## single F atom inserted into amorphous Ta50N32O18, ground-state site, average across supercells
r²SCAN results
remark: a most stable site has a host atom moved to another place, and a lower one may have been missed; a learned potential made the glass
distance from F to the nearest host atom: 2.09 Å
coordination number of F: 2.7